amorphous Al2O3 with 7.2 OH per nm², Mo(CO)6 adsorbed on a full inhibitor layer of benzotriazole (bound by benzotriazole + OH* → C6H4N3* + H2O; 3.6 per nm²), less one molecule per cell,, 1.11 nm² cell, gas at 10 Pa / transition-state theory on HSE06-D3(BJ)//r2SCAN+rVV10 (remark: not checked against measurements; one patch of a glass that a learned potential made; the slab has a lower form; with estimated vibrations) / log10(θ) at adsorption-desorption equilibrium for the intact molecule, 250 °C, reactions ignored -6.4
bare Cu(111), tricarbonyl(trimethylenemethane)ruthenium adsorbed on a full inhibitor layer of trichloro(propyl)silane (bound by Si(nPr)Cl3 → SiC3H7Cl2* + Cl*; 2.0 per nm²), 1.48 nm² cell, gas at 10 Pa / transition-state theory on rev-vdW-DF2//r2SCAN+rVV10 (remark: not checked against measurements; with estimated vibrations) / log10(θ) at adsorption-desorption equilibrium for the intact molecule, 250 °C, reactions ignored -9.9
bare Pt(111), MoCl5 adsorbed on a full inhibitor layer of aniline (bound by aniline → aniline*; 1.8 per nm²), less one molecule per cell,, 1.67 nm² cell, gas at 10 Pa / transition-state theory on rev-vdW-DF2//r2SCAN+rVV10 (remark: not checked against measurements; with estimated vibrations) / log10(θ) at adsorption-desorption equilibrium for the intact molecule, 400 °C, reactions ignored 0.0
amorphous SiO2 with 4.1 OH per nm², tricarbonyl(cycloheptatriene)molybdenum adsorbed, 1.45 nm² cell, gas at 10 Pa / transition-state theory on ωB97M-V//r2SCAN+rVV10 (remark: not checked against measurements; one patch of a glass that a learned potential made; the slab has a lower form) / log10(θ) at adsorption-desorption equilibrium for the intact molecule, 250 °C, reactions ignored -5.0
clean TiN(100), hexafluoroacetylacetone (enol) adsorbed, in-plane cell area 1.16 nm², pressure of the gas 10 Pa / transition-state theory on optB88-vdW//r2SCAN+rVV10 (remark: not checked against measurements) / log10(θ) at adsorption-desorption equilibrium for the intact molecule, 250 °C, reactions ignored 0.0
bare W(110), TaCl5 adsorbed on a full inhibitor layer of aniline (bound by aniline → C6H6N* + ½ H2; 2.0 per nm²), 1.48 nm² cell, gas at 10 Pa / transition-state theory on rev-vdW-DF2//r2SCAN+rVV10 (remark: not checked against measurements; the inhibitors move aside, over an unknown barrier; with estimated vibrations) / log10(θ) at adsorption-desorption equilibrium for the intact molecule, 400 °C, reactions ignored 0.0
a-Si3N4 with an areal density of 4.3 per nm² for NH2 and 4.3 per nm² for NH, diethyl sulfide adsorbed, in-plane cell area 1.16 nm², pressure of the gas 10 Pa / transition-state theory on HSE06-D3(BJ)//r2SCAN+rVV10 (remark: not checked against measurements; one patch of a glass that a learned potential made; the slab has a lower form) / log10(θ) at adsorption-desorption equilibrium for the intact molecule, 250 °C, reactions ignored -5.7
hydroxylated monoclinic ZrO2(-111), with 4.5 bridging OH per nm², bis(ethylcyclopentadienyl)ruthenium adsorbed on a full inhibitor layer of (dimethylamino)trimethylsilane (bound by SiMe3(NMe2) + H* → SiC3H9* + C2H7N; 3.0 per nm²), 1.33 nm² cell, gas at 10 Pa / transition-state theory on optB88-vdW//r2SCAN+rVV10 (remark: not checked against measurements; with estimated vibrations) / log10(θ) at adsorption-desorption equilibrium for the intact molecule, 250 °C, reactions ignored -7.9
amorphous HfO2 surface bearing 6.7 OH groups per nm², H2O adsorbed on a full inhibitor layer of ethanol (bound by EtOH + OH* → C2H5O* + H2O; 5.9 per nm²), in-plane cell area 1.19 nm², pressure of the gas 10 Pa / transition-state theory on ωB97M-V//r2SCAN+rVV10 (remark: r2SCAN+rVV10 missed its lab check on layers' densities and losses; one patch of a glass that a learned potential made; the reference surface relaxed to a lower form) / log10(θ) at adsorption-desorption equilibrium for the intact molecule, 250 °C, reactions ignored -1.9
bare WC(0001), ending in W, HfCl4 adsorbed, in-plane cell area 0.88 nm², pressure of the gas 10 Pa / transition-state theory on optB88-vdW//r2SCAN+rVV10 (remark: not checked against measurements; a lower, reacted state exists; the adsorbed molecule has a nearly broken bond) / log10(θ) at adsorption-desorption equilibrium for the intact molecule, 250 °C, reactions ignored 0.0
amorphous TiO2 surface bearing 4.1 OH groups per nm², HfCl4 adsorbed, in-plane cell area 1.46 nm², pressure of the gas 10 Pa / transition-state theory on rev-vdW-DF2//r2SCAN+rVV10 (remark: not checked against measurements; one patch of a glass that a learned potential made) / log10(θ) at adsorption-desorption equilibrium for the intact molecule, 250 °C, reactions ignored 0.0
bare TiSi2(001) in the C54 phase, HfI4 adsorbed, in-plane cell area 1.57 nm², pressure of the gas 10 Pa / transition-state theory on optB88-vdW//r2SCAN+rVV10 (remark: not checked against measurements; the slab has a lower form) / log10(θ) at adsorption-desorption equilibrium for the intact molecule, 250 °C, reactions ignored 0.0
native cobalt oxide, modelled as wurtzite CoO(0001) with 5.7 bridging OH/nm², acetylacetone (enol) adsorbed, in-plane cell area 1.40 nm², pressure of the gas 10 Pa / transition-state theory on r2SCAN+rVV10 (remark: not checked against measurements) / log10(θ) at adsorption-desorption equilibrium for the intact molecule, 250 °C, reactions ignored -5.8
clean ruthenium (0001) surface, HfCl4 adsorbed on a full inhibitor layer of CF3COOH (bound by CF3COOH → C2O2F3* + ½ H2; 6.3 per nm²), less one molecule per cell,, in-plane cell area 1.57 nm², pressure of the gas 10 Pa / transition-state theory on optB88-vdW//r2SCAN+rVV10 (remark: not checked against measurements; with estimated vibrations) / log10(θ) at adsorption-desorption equilibrium for the intact molecule, 250 °C, reactions ignored -9.3
Si(100) (2×1) reconstructed surface with every dimer atom capped by one H, tetrakis(dimethylamido)hafnium adsorbed on a full inhibitor layer of butylphosphonic acid (bound by BuPO3H2 + H* → PC4H10O3* + H2; 5.1 per nm²), in-plane cell area 1.18 nm², pressure of the gas 10 Pa / transition-state theory on rev-vdW-DF2//r2SCAN+rVV10 (remark: not checked against measurements; with estimated vibrations) / log10(θ) at adsorption-desorption equilibrium for the intact molecule, 250 °C, reactions ignored -9.1
Cu2O(100) with 5.6 bridging OH/nm² (model of native copper oxide), HfCl4 adsorbed on a full inhibitor layer of aniline (bound by aniline + OH* → C6H6N* + H2O; 4.2 per nm²), less one molecule per cell,, in-plane cell area 1.43 nm², pressure of the gas 10 Pa / transition-state theory on rev-vdW-DF2//r2SCAN+rVV10 (remark: not checked against measurements; with estimated vibrations) / log10(θ) at adsorption-desorption equilibrium for the intact molecule, 250 °C, reactions ignored -3.8
AlN(0001) with 75% of the surface Al atoms bearing NH2 and 25% bearing NH3, tris(acetylacetonato)ruthenium adsorbed, in-plane cell area 1.00 nm², pressure of the gas 10 Pa / transition-state theory on rev-vdW-DF2//r2SCAN+rVV10 (remark: not checked against measurements; crowded by its periodic images; the polar slab has an unscreened field) / log10(θ) at adsorption-desorption equilibrium for the intact molecule, 250 °C, reactions ignored -10.1
bare Mo(110), bis(tert-butylimido)bis(dimethylamido)molybdenum adsorbed on a full inhibitor layer of butanethiol (bound by BuSH → C4H9S* + ½ H2; 5.9 per nm²), less one molecule per cell,, 1.54 nm² cell, gas at 10 Pa / transition-state theory on r2SCAN+rVV10 (remark: not checked against measurements; its electronic state is in doubt; with estimated vibrations) / log10(θ) at adsorption-desorption equilibrium for the intact molecule, 250 °C, reactions ignored -9.9